DFT results

Compound  Symmetry  Case  Functional  Remark  Defect formation enthalpy ΔHf [eV]
MnB2TiO6  R-3, no. 148  neutral point defect H_i, 40-atom supercell, referenced to the pure elements  BEEF-vdW  doubtful: it includes the strain energy of another functional's geometry  1.6
In6GaSb7  P1  neutral In vacancy (site 2 of 6), 28-atom cell, from the pure elements  HSE06 hybrid DFT  doubtful: it includes the strain energy of another functional's geometry  3.2
AsSeCl  C2/m  neutral As-on-Se antisite, 36-atom cell, from the pure elements  DFT-LDA  doubtful: it includes the strain energy of another functional's geometry  1.1
FeNi7  I4/mmm  neutral Fe vacancy, 32-atom cell, Fe-rich  r2SCAN meta-GGA  -  2.1
Pb3S2Se  P4/mmm, no. 123  neutral point defect Va_Se, 24-atom supercell, referenced to the pure elements  r2SCAN+SOC  doubtful: it includes the strain energy of another functional's geometry  1.8
SnCd2MgO4  Amm2, no. 38  neutral point defect Mg_i, 32-atom supercell, referenced to the pure elements  rVV10  doubtful: a label or description may not fit the structure that was computed  -0.6
In5N2PAs2  Imm2, no. 44  neutral point defect Va_In (next to 2 As and 2 P), 30-atom supercell, referenced to the pure elements  HSE06 hybrid DFT  doubtful: it includes the strain energy of another functional's geometry  4.0
BaLa2S4  Cmcm  neutral F interstitial, 28-atom cell, from the pure elements  WC  doubtful: it includes the strain energy of another functional's geometry  -2.6
Ca3Au4Zn2In2  P-3m1  neutral In-on-Au antisite (8-fold site), 33-atom cell, from the pure elements  DFT (PBEsol)  doubtful  1.0
Cu3Pt5  R-3m, no. 166  neutral point defect Va_Cu, 32-atom simulation cell, Cu-rich chemical potentials  PET-MAD-S 1.6 (machine-learned potential)  -  1.2
AlMnScS4  Imma, no. 74  neutral point defect Sc_Mn, 28-atom supercell, referenced to the pure elements  r2SCAN+rVV10  -  -2.5
OsLa6I10  P-1, no. 2  neutral point defect Os_i, 34-atom supercell, referenced to the pure elements  PET-OMat-S+D3(BJ) (machine-learned potential)  -  2.4
ordered In0.5Ga0.5As0.25Sb0.75  Pm, no. 6  neutral point defect As_i, 32-atom supercell, referenced to the pure elements  DFT-LDA  doubtful: it includes the strain energy of another functional's geometry  1.2
InLa3O3  C2/m, no. 12  neutral point defect Va_In, 28-atom supercell, referenced to the pure elements  DFT (PBEsol)  doubtful: it relaxed to a cell whose proportions differ from the given one's by over 8%  1.7
NiNa4TeO6  P-1, no. 2  neutral point defect Va_Na (site 5 of 5), 48-atom supercell, referenced to the pure elements  DFT (PBEsol)  -  2.5
MoBr3  Pmmn, no. 59  neutral point defect Va_Mo, 32-atom simulation cell, Br-rich chemical potentials  rVV10  -  -2.1
FeRuP4  P2/m, no. 10  neutral point defect Ru_Fe, 24-atom supercell, referenced to the pure elements  r2SCAN meta-GGA  -  -0.7
Fe7B3  P6_3mc, no. 186  neutral point defect C_i, 40-atom simulation cell, Fe-rich chemical potentials  r2SCAN meta-GGA  -  1.4
OsHfP  P31m, no. 157  neutral point defect Va_P (next to 3 Hf and 6 Os), 27-atom supercell, referenced to the pure elements  r2SCAN meta-GGA  -  0.8
Pb2InI5  Fmmm, no. 69  neutral point defect Va_I (14-fold site), 32-atom supercell, referenced to the pure elements  r2SCAN meta-GGA  -  2.3
Al2RhRu3Ti2  Pmm2, no. 25  neutral point defect Va_Rh, 32-atom supercell, referenced to the pure elements  DFT (PBEsol)  -  2.8
Pd3Pt2  I4/mmm, no. 139  neutral point defect Va_Pd (next to 4 Pd and 8 Pt), 25-atom simulation cell, Pd-rich chemical potentials  r2SCAN meta-GGA  -  1.0
Ga7PdY2  P4mm, no. 99  neutral point defect Va_Ga (site 5 of 5), 30-atom supercell, referenced to the pure elements  r2SCAN meta-GGA  -  0.0
ordered In0.25Ga0.5Al0.25Se  P3m1, no. 156  neutral point defect Va_Ga (site 4 of 4), 48-atom supercell, referenced to the pure elements  r2SCAN+rVV10  doubtful: it includes the strain energy of another functional's geometry  2.6